First-principles data

Formula; Symmetry; Functional; C11 [GPa]; C12 [GPa]; C13 [GPa]; C22 [GPa]; C23 [GPa]; C33 [GPa]
Ba2Pd2Al3; C2/m, #12; DFT (r2SCAN); 88.0; 40.1; 29.1; 99.4; 47.7; 101